Calculations on solute Sb atoms in ditantalum nitride (Ta$_{2}$N) [P$\bar{3}$1m] (element-rich limits at μ$_{i}$ = μ$_{i}$(pure element) or where a vacancy formation energy reaches zero, other compounds neglected) with r²SCAN (remark: this method missed its lab check; this route is in doubt) yield an activation energy for Ta-vacancy-mediated diffusion at equilibrium under Ta-rich conditions, referenced to the most stable site of 5.41 eV and an activation energy for Ta-vacancy-mediated diffusion at equilibrium under N-rich conditions, referenced to the most stable site of 3.86 eV.